First-principles data

Calculations on Ag2ZnIn intermetallic in I4/mmm, no. 139 with r2SCAN+SOC yield a density of states within about 0.2 eV of the Fermi level of 0.267 states/eV per atom and a mean Fermi velocity of 11.51 10⁵ m/s.

Calculations on the (0 1 0) face of AlSb (aluminum antimonide) in Cm, no. 8 (slab thickness = 9.6 Å) with TM yield a work function of 4.29 eV. Experimentally, AlSb (zincblende, F-43m) has a work function of 4.86 eV.